With SCAN, we obtain for the monoclinic SnSi2(100) surface (space group C2/m) (18.5 Å layer with hydrogen surface passivation) an ionisation energy of 4.57 eV. Calculations on a two-dimensional crystal of In3GaSe4 with DFT (PBE) yield a cell parameter a of 4.001 Å, a cell length b of 6.945 Å, a mean NN distance of 2.607 Å, a thickness between the outermost atoms of 5.358 Å and an In–neighbour distance averaged over the 4 closest atoms of 2.688 Å. With PBE0, we obtain for Ge(P) in tetragonal AlP (space group I-4m2) (-0.8% biaxial strain in the (001) plane, 1/27 doping) a computed widest band gap in the vicinity of the Fermi level of 1.166 eV, a computed E_gap (HOMO-LUMO) of 0.910 eV, a net magnetic moment of the simulation cell (spin only) of 1 Bohr magnetons and a maximum local spin moment of 0.235 Bohr magnetons. Measurements on undoped AlP (cubic, F-43m) find a band gap of 2.4 eV (298 K). With DFT (PBE), we obtain for H(i)^{×} in triclinic NaLiCr2O4 (space group P-1) (32-atom simulation cell) a largest displacement of a host atom of 0.456 Å. Calculations on wurtzite InSb (space group P63mc) with r2SCAN meta-GGA (remark: doubtful: it includes the strain energy of another functional's geometry) yield an E_form of -0.23 eV/atom. Experimentally, InSb (F-43m) has a formation enthalpy of -7.44 kcal/mol, or -0.161 eV/atom (298 K). Calculations on monoclinic HfSnO4 (space group C2/m) with DFT (PBEsol) yield a computed band-gap energy of 2.51 eV. Calculations on the tetragonal TiTaC2(110) surface (space group P4/mmm) (8.8 Å thin film) with r2SCAN meta-GGA yield a density of electronic states g(E) within roughly 0.2 eV on either side of the Fermi level of 0.238 states/eV per atom. With PBE+U, we obtain for the rutile VO2(100) surface (6.9 Å thin film) a workfunction of 6.08 eV. In experiments on VO2 (P21/c), the work function is 4.81 eV. Calculations on the rhombohedral ZrSiC2(11-20) surface (space group R3m) (9.9 Å thin film) with SCAN yield an EA of 2.69 eV. Calculations on a two-dimensional crystal of rhombohedral Al2TeSe (space group R3m) (layer count 2) with r2SCAN+D3(BJ) (remark: doubtful) yield an EA of 3.96 eV. With DFT (PBE), we obtain for tetragonal NiRuSi4 (space group P4/mmm) a V/N of 14.3 Å³/atom. Calculations on the (10-10) surface of Na2LiGa3S3Se3 (space group P31m) (11.1 Å film) with DFT (PBE) (remark: doubtful: the cells may differ in a second way, such as a distortion that only some of them made, so their differences needn't come from the stated change) yield a surface energy γ of -0.15 J/m2.